gaseous SeH(NiPr2)⁻, doublet, in loosely held pieces, anion of: (diisopropylamido)hydridoselenium by ωB97X-D3(BJ) -> shortest Se-H distance 1.472 Å, Se-N distance 4.513 Å